DFT results

compound; symmetry; case; functional; remark; result
low quartz (silica); -; Al_Si-As_Si pair, charge -1, spin 1/2, about C1 symmetry, nucleus: Si with 4 O at 1.61 to 1.62 Å, 3.12 Å from the atom with the most spin; DD-PBE0 on HSE06 geometries; "this charge is never the stable one; the isotropic part lacks core polarization"; "²⁹Si Fermi contact term 5.09 MHz; anisotropic ²⁹Si hyperfine constant b (A∥ = a + 2b) -1.60 MHz"
carbon; Fd-3m; glide on (111) with slip vector 1/6[11-2], twinning GSFE path, glide set, starting from a crystal with an intrinsic stacking fault on the adjacent plane; LDA on r2SCAN geometries; not checked against measurements; "unstable stacking-fault energy with the perfect crystal as zero, atoms relaxed only normal to the slip plane 5905 mJ/m²; γ at the end point of the slip curve, zero at the perfect crystal, atoms relaxed only perpendicular to the slip plane 222 mJ/m²"